| Compound | Symmetry | Method | Result |
|---|---|---|---|
| orthorhombic Sc5ZrIn2 | Pbam | r2SCAN | V_zz at the Zr nucleus -2.95 ×10²¹ V/m²; EFG asymmetry parameter η at the Zr site 0.54; size of the Zr NMR quadrupolar coupling C_Q 12.6 MHz; Zr NQR frequency ν_NQR (highest line) 3.58 MHz; V_zz at the In nucleus 0.83 ×10²¹ V/m²; EFG asymmetry parameter η at the In site 0.03 |
| monoclinic CaPt6B3 | Cm | r2SCAN | interband contribution to ε_2 at 3 eV 13; interband contribution to ε_2 at 5 eV 8.2 |
| hexagonal CaMg14Co | P-6m2 | r2SCAN | saturation magnetisation μ_0M_s 0.052 T; spin polarization at E_F -5 % |
| cubic ScHfCoRu | F-43m | r2SCAN | average Bader volume of Sc 10.0 Å³; average Bader volume of Hf 14.0 Å³; average Bader volume of Co 17.2 Å³; average Bader volume of Ru 23.3 Å³ |
| Sc2Mg2Ni | I4/mmm | r2SCAN | C11 127 GPa; C12 26.1 GPa; C13 47.2 GPa; C33 63.7 GPa; C44 50.1 GPa; C66 20.1 GPa |
| tetragonal TaIr2Cu | I4/mmm | r2SCAN | CIE 1976 lightness 75; a* value 7; yellowness (b*) -4; C* (CIELAB color) 8 |
| triclinic PtGe3P2 | P1 | r2SCAN | Pugh's ratio B/G 1.47; longitudinal elastic wave velocity (v_l) 5.55 km s⁻¹; shear sound velocity 3.32 km s⁻¹; Debye velocity 3.67 km s⁻¹; Debye temperature 413 K; κ_L,min 0.97 W/mK |
| CaPd2Au5 | Pbam | r2SCAN | per-atom electron population of the occupied Pd(4d) states 9.5; occupied Pd 4d band center relative to the Fermi level -2.29 eV; per-atom electron population of the occupied Au(5d) states 9.8; occupied Au 5d band center relative to the Fermi level -4.26 eV |